{"formula": "D024 TiPt3", "sg": "P63/mmc", "case": "-1% biaxial strain in the (0001) plane", "xc": "r²SCAN-L", "remark": "doubtful: the average over energy may be far from the value at the Fermi level itself, and can even change the other way", "density of states N(E) averaged over approximately E_F ± 0.4 eV [states/eV per atom]": 0.558}